Calculated properties

formula & space group & functional & average volume per atom [Å³/atom] \\
\hline
Ba2NI & R-3m & r2SCAN+rVV10 & 31.3 \\